With DFT (PBEsol), we obtain for CoMoSe4 (P2/c) a ⟨d⟩ from the Co site to its 6 NNs of 2.346 Å.